Calculated properties

With HSEsol, we obtain for Cs2PoI6 in I4/m (+4.5% biaxial strain in the (001) plane) a calculated VBM–CBM gap of 2.22 eV.